DFT results

Ag₅Cd₄ (No. 139) was studied in PET-OMAD-S (machine-learned potential) (remark: without LO-TO splitting), where its top zone-centre optical mode equals 152 cm-1.
CuF₄La (No. 123) was studied in DFT (PBEsol) (remark: without LO-TO splitting), where its top zone-centre optical mode equals 381 cm-1.
Within PET-MAD-S 1.6 (machine-learned potential), a two-dimensional crystal of Cl₂Mg (+1% in-plane biaxial strain) (remark: without LO-TO splitting) is found to have a top zone-centre optical mode of 382 cm-1.
Within CHGNet 0.3.0 (machine-learned potential), B₂O₆SiZn (No. 148) (remark: without LO-TO splitting) is found to have a top zone-centre optical mode of 1203 cm-1.
Within rVV10, InSb5Te9 (P3m1) (remark: without LO-TO splitting) is found to have a top zone-centre optical mode of 157 cm-1.
Within PET-MAD-S 1.6 (machine-learned potential), Nb₅Ti₄ (No. 164) (remark: without LO-TO splitting) is found to have a top zone-centre optical mode of 216 cm-1.
EuGe₂Mg₂ (No. 139) was studied in PET-OMat-S (machine-learned potential) (remark: without LO-TO splitting), where its top zone-centre optical mode equals 276 cm-1.
AgSn2Sb (P4/mmm) was studied in MACE-MPA-0 (machine-learned potential) (remark: without LO-TO splitting), where its top zone-centre optical mode equals 110 cm-1.
Within r2SCAN meta-GGA, AgLuS₂ (No. 109) (remark: without LO-TO splitting) is found to have a top zone-centre optical mode of 296 cm-1.
Within rVV10, C6H4S4 (P21/c) (at 3 GPa) (remark: without LO-TO splitting) is found to have a top zone-centre optical mode of 3162 cm-1.
Within PET-OMat-S (machine-learned potential), Ni2Cu2InSb (P-6m2) (remark: without LO-TO splitting) is found to have a top zone-centre optical mode of 217 cm-1.
Within DFT (PBEsol), F₆GePd (No. 166) (remark: without LO-TO splitting) is found to have a top zone-centre optical mode of 586 cm-1.
Within BEEF-vdW, Be₄FePb (No. 216) (remark: without LO-TO splitting) is found to have a top zone-centre optical mode of 648 cm-1.
Pb3Zn4S5Se2 (R3m) was studied in MACE-MPA-0 (machine-learned potential) (remark: without LO-TO splitting), where its top zone-centre optical mode equals 282 cm-1.
Within DFT (PBEsol), CdSb₂ (No. 205) (remark: without LO-TO splitting) is found to have a top zone-centre optical mode of 150 cm-1.
Co₄CuSb₃Sr₂ (No. 115) was studied in SevenNet-l3i5 (machine-learned potential) (remark: without LO-TO splitting), where its top zone-centre optical mode equals 189 cm-1.
Within DFT (PBEsol), I₄Rb₂S (No. 139) (remark: without LO-TO splitting) is found to have a top zone-centre optical mode of 212 cm-1.
Within PET-OMat-S (machine-learned potential), AuSr₂Zn (No. 11) (remark: without LO-TO splitting) is found to have a top zone-centre optical mode of 125 cm-1.
Within MACE-MPA-0 (machine-learned potential), Al₃Ca₃O₁₄Sn₂Ta (No. 150) (remark: without LO-TO splitting) is found to have a top zone-centre optical mode of 768 cm-1.
Within r2SCAN+D3(BJ), C18H10Cl2O2S2 (P-1) (-2.4% uniaxial strain along [100]) (remark: without LO-TO splitting) is found to have a top zone-centre optical mode of 3214 cm-1.
CoPt₆Sn (No. 123) was studied in DFT (PBEsol) (remark: without LO-TO splitting), where its top zone-centre optical mode equals 196 cm-1.
Co₂InY₂ (No. 127) was studied in DFT (PBEsol) (remark: without LO-TO splitting), where its top zone-centre optical mode equals 261 cm-1.
Within rVV10, C₄Cl₃CoO₄Si (No. 146) (remark: without LO-TO splitting) is found to have a top zone-centre optical mode of 2076 cm-1.
Within DFT (PBEsol), Co2Ni3Al3 (P4/mmm) (remark: without LO-TO splitting) is found to have a top zone-centre optical mode of 353 cm-1.
Within AM05, Li₈Zn (No. 139) (remark: without LO-TO splitting) is found to have a top zone-centre optical mode of 369 cm-1.
Within PET-OMat-S (machine-learned potential), AsIn₃PSb (No. 156) (remark: without LO-TO splitting) is found to have a top zone-centre optical mode of 287 cm-1.
SnGe2SiSe8 (P-4) was studied in MACE-MPA-0 (machine-learned potential) (remark: without LO-TO splitting), where its top zone-centre optical mode equals 377 cm-1.
Within HSEsol, LuCr2AlO6 (R3) (remark: without LO-TO splitting) is found to have a top zone-centre optical mode of 722 cm-1.
Ba₆IrO (No. 162) was studied in DFT (PBEsol) (remark: without LO-TO splitting), where its top zone-centre optical mode equals 197 cm-1.
Ni₁₂PtSn₃ (No. 123) was studied in MACE-MPA-0 (machine-learned potential) (remark: without LO-TO splitting), where its top zone-centre optical mode equals 240 cm-1.
Within DFT (PBEsol), C₂GaInTi₄ (No. 166) (remark: without LO-TO splitting) is found to have a top zone-centre optical mode of 655 cm-1.
CrMn₈VZr₆ (No. 139) was studied in DFT (PBEsol) (remark: doubtful; without LO-TO splitting), where its top zone-centre optical mode equals 296 cm-1.